First-principles data

| compound | symmetry | system | functional | Seebeck coefficient with 10¹⁸ electrons per cm³ at 300 K by AMSET [μV/K] | peak power factor with electrons at 300 K by AMSET [μW/(cm K²)] | peak power factor with electrons at 300 K by AMSET along the best axis [μW/(cm K²)] | ratio of the best axis's peak power factor with electrons at 300 K by AMSET to the worst axis's at that doping | peak figure of merit with electrons at 300 K for an assumed lattice |
|---|---|---|---|---|---|---|---|---|
| Hg2ZnS3 | Cmc21 | temperature: 300, bands: hse06, carriers: electrons, doping: 18 | AMSET without the carriers' screening of phonons (r2SCAN's bands fitted to HSE06's, without spin-orbit coupling) | -212 | 2.2 | 2.2 | 1.1 | 0.06 |